Computed values

tetragonal RuIn$_{3}$ (P4$_{2}$/mnm) was studied in r2SCAN meta-GGA, where its formation energy from the elements equals -0.24 eV atom⁻¹.

Within SevenNet-l3i5 (machine-learned potential), MgIr2CoC (P4/mmm) is found to have a formation energy from the elements of -0.02 eV atom⁻¹.

As measured, BaTiO3 (α) has a formation enthalpy of -1651.8 kJ/mol (298 K). tetragonal barium titanate (BaTiO$_{3}$) (I4/m) was studied in MACE-MPA-0 (machine-learned potential), where its formation energy from the elements equals -3.09 eV atom⁻¹.

When SnSe (Pnma) is measured, the formation enthalpy is -21.7 kcal/mol (298 K, hot-zone calorimetry). Within DFT-LDA, rock-salt SnSe (Fm-3m) (started as rocksalt) (remark: doubtful: it includes the strain energy of another functional's geometry) is found to have a formation energy from the elements of -0.42 eV atom⁻¹.

Within vdW-DF2, orthorhombic BaGe$_{6}$ (Cmcm) (remark: doubtful: it includes the strain energy of another functional's geometry) is found to have a formation energy from the elements of -0.10 eV atom⁻¹.

Within mBEEF, trigonal HfZr$_{3}$Pb$_{2}$As$_{2}$ (P$\bar{3}$m1) (P-3m1 order with 17% unlike pairs) (remark: doubtful: it includes the strain energy of another functional's geometry) is found to have a formation energy from the elements of -0.73 eV atom⁻¹.

Zr3V2Se10 (C2/m) was studied in rev-vdW-DF2, where its formation energy from the elements equals -1.06 eV atom⁻¹.

Within GGA-PBEsol, rhombohedral Mg$_{2}$BO$_{3}$F (R$\bar{3}$c) is found to have a formation energy from the elements of -2.82 eV atom⁻¹.

Ti2WS4Se2 (Cm) was studied in mBEEF (remark: doubtful: it includes the strain energy of another functional's geometry), where its formation energy from the elements equals -0.96 eV atom⁻¹.

Within SevenNet-0 (machine-learned potential), tetragonal LaPd$_{2}$Al$_{2}$ (P4/nmm) is found to have a formation energy from the elements of -0.89 eV atom⁻¹.

Within r2SCAN meta-GGA, tetragonal Mg$_{4}$ZrAg$_{5}$ (P4/mmm) is found to have a formation energy from the elements of -0.17 eV atom⁻¹.

Within rev-vdW-DF2, GeSn2S4Se2 (C2/m) is found to have a formation energy from the elements of -0.38 eV atom⁻¹.

Within vdW-DF-C09, Na2MnF6 (P-31m) (remark: doubtful: it includes the strain energy of another functional's geometry) is found to have a formation energy from the elements of -2.74 eV atom⁻¹.

hexagonal Ni$_{7}$CuIn$_{4}$ (P$\bar{6}$m2) was studied in GGA-PBEsol, where its formation energy from the elements equals -0.04 eV atom⁻¹.

Pd2AuSn (P4/mmm) was studied in optB88-vdW, where its formation energy from the elements equals -0.34 eV atom⁻¹.

monoclinic Y$_{2}$PdSi (P2$_{1}$/m) was studied in GGA-PBEsol, where its formation energy from the elements equals -0.87 eV atom⁻¹.